Crystal & Space group & System & Functional & Remark & Result \\
\hline
polar orthorhombic (Pca21) ZrO2 with Si on 6.25% of the cation sites & - & (111) film at -1% biaxial strain, one quasi-random Zr30Si2O64 cell & GGA-PBEsol & not checked against measurements & lattice constant a 5.264 Å; lattice constant b 5.020 Å; lattice constant c 5.032 Å \\
Si(100)-(2×1) surface made up of H–Si–Si–OH dimers with all OH groups on one side of the row & - & gain peak (mostly the antisymmetric deformation of CH3 bonded to Si) in the infrared difference spectrum (after less before, reacting groups only, field normal to the surface, 20 cm-1 line width) of the step O-H* + SiMe3(NMe2) → O-SiMe3* + HNMe2, 1.2 nm² cell & r2SCAN+rVV10 & the product may have lower forms & harmonic wavenumber 1448 cm-1 \\
silicon at the Σ5 (210)[001] symmetric tilt grain boundary in fcc copper & - & one solute atom per 0.86 nm² & r2SCAN meta-GGA & not checked against measurements & free-surface segregation energy from a substitutional site in bulk Cu (negative if bound) (solute left where the cleavage finds it) -0.40 eV \\
the gas-phase ion-pair formation e⁻ + Ru(dmae) → Ru⁻ + dmae⁺ (rearranged) + e⁻ & - & dmae: 2-dimethylaminoethoxo & B2GP-PLYP-D3(BJ)//ωB97X-D3(BJ) & not checked against measurements; a ground state's spin is unsure; spin-contaminated; an atom's spin-orbit lowering may be too small & thermochemical threshold energy at 0 K 7.21 eV \\
decomposition of adsorbed cyclo[C(CH$_{3}$)(SiCl$_{2}$)CHCHCHCH] to adsorbed cyclo[C(CH$_{3}$)(SiCl)CHCHCHCH] and adsorbed Cl on Si-terminated PtSi(011) (cell axes b < a < c) & - & - & optB88-vdW//rev-vdW-DF2 & the same calculation in rev-vdW-DF2 missed its lab check & activation barrier from the adsorbed reactant 0.54 eV \\
unsupported (210) nanosheet comprising 3 cationic layers of antipolar Pbca-Hf$_{0.5}$Zr$_{0.5}$O$_{2}$ & - & indexed on a 10.0 × 5.2 × 5.1 Å cell, Hf and Zr in alternate planes, bare & PBEsol on r2SCAN+rVV10 geometries & not checked against measurements; it may have no barrier to the lower form; only metastable & surface energy (mean of both faces) 1.79 J/m2; energy relative to the bulk monoclinic (P21/c) phase 1405.1 meV per cation; magnitude of the difference between its faces' vacuum levels 0.01 eV \\
clean (110) surface of molybdenum & - & reaction [C5H7O2]* + MoCl5 → Cl* + [C5H7O2]MoCl4* at a full inhibitor layer of acetylacetone (enol) (bound by Hacac → C5H7O2* + ½ H2; 3.3 per nm²), 1.54 nm² cell & rev-vdW-DF2//r2SCAN+rVV10 & not checked against measurements; from a constrained structure, not a true saddle; the adsorbed precursor is ionized, so this holds only at about one per cell & activation barrier (from the adsorbed state) 1.39 eV \\
4H-silicon carbide & #186 & hydrogen–oxygen defect pair (H$_\text{i}$–O$_\text{i}$), 4H polytype, charge 0, spin 1/2, about C1 symmetry, nucleus: O with 1 C at 1.41 Å and 2 Si at 1.73 to 1.87 Å, part of the defect, 1.87 Å from the atom with the most spin & HSE06 hybrid DFT & this charge is never the stable one & net p spin on the atom (in its PAW sphere) 0.001 electrons \\
splitting of CH$_{2}$C(CH$_{2}$)CO* into co-products CH$_{2}$CCH$_{2}$* and CO* on the (10$\bar{1}$1) face of ruthenium & - & - & RPBE//rev-vdW-DF2 & - & activation barrier from the adsorbed reactant 0.27 eV \\
GaEt3 adsorbed on hydroxylated β-Ga2O3(010), with 5.8 terminal OH and 5.8 bridging OH per nm² & - & coverage 0.73 per nm², intact & r2SCAN+rVV10 & - & net Bader charge on the adsorbate -0.04 e; vacuum level shift on adsorption 0.49 eV \\
amorphous indium gallium zinc oxide with an atomic ratio of In:Ga:Zn = 1:2:1 & - & Zn atom (neighbours O at 1.93, 1.99, 2.05 and 2.08 Å; nearest metal Ga at 2.88 Å; 2.45 Å from the defect) at interstitial H (charge +1; as a hydroxyl; nearest metals Ga at 2.4 Å, Ga at 2.4 Å, Zn at 2.4 Å, Ga at 2.7 Å and Zn at 2.8 Å) & r2SCAN meta-GGA & such values missed their lab check; a learned potential made the glass & quadrupole coupling C_Q of ⁶⁷Zn -18.2 MHz; field-gradient asymmetry η 0.77 \\
Al(110) surface carrying 17.8 adsorbed oxygen atoms per nm², with no termination before adsorption & - & 0.90 nm² cell & r2SCAN+rVV10 & a rebuilt layer, which a real surface needn't reach; from a provisional projection & mean ICOHP of the intact back bonds to Al before the modification (lifted surface Al bonded to 4 O of the added atoms) -2.36 eV; mean ICOHP of the intact back bonds to Al after the modification (lifted surface Al bonded to 4 O of the added atoms) -0.64 eV \\
amorphous Si$_{3}$N$_{4}$ with 4.3×10¹⁴ cm⁻² NH$_{2}$ and 4.3×10¹⁴ cm⁻² NH & - & reaction N-[C6H12BO2]* + MoCl5 → N-MoCl4* + [C6H12BO2]Cl at a full inhibitor layer of pinacolborane (bound by HBpin + H* → BC6H12O2* + H2; 1.7 per nm²), 1.16 nm² cell, gas at 10 Pa & transition-state theory on optB88-vdW//r2SCAN+rVV10 & not checked against measurements; its edge-sharing tetrahedra may be unusually reactive; one patch of a glass that a learned potential made; the slab has a lower form; with estimated vibrations & log10 of the net rate per site in s⁻¹, ignoring competing reactions (250 °C) -11.7; log10 of the net rate per site in s⁻¹, ignoring competing reactions (400 °C) -9.3; log10 of the net rate per site in s⁻¹, ignoring competing reactions (550 °C) -7.8 \\
nitrogen substituting for oxygen in amorphous indium gallium zinc oxide (In:Ga:Zn = 1:3:2) & - & at an O site originally bonded to Ga at 1.89 Å, Zn at 1.99 Å, Zn at 1.99 Å, Zn at 2.00 Å & HISS & a learned potential made the glass; not checked against measurements, and a related check on crystals missed; one site in one model & transition level below conduction band (+1/-1) 1.34 eV; transition level above valence band (+1/-1) 2.34 eV \\
OH-terminated amorphous SiO$_{2}$ (4.1 OH nm⁻²) & - & tetrakis(ethylmethylamido)hafnium adsorbed, 1.45 nm² cell & r2SCAN+rVV10 & not checked against measurements; one patch of a glass that a learned potential made; the slab has a lower form & molecular adsorption energy (negative if bound) -1.44 eV \\
Ge substitutional at the Mo site of freestanding single-layer 2H-MoS$_{2}$ & - & - & rev-vdW-DF2 & such values missed their lab check & transition level above valence band (-1/-2) 1.78 eV; transition level below conduction band (-1/-2) -0.05 eV; transition level relative to the vacuum level (-1/-2) -4.38 eV \\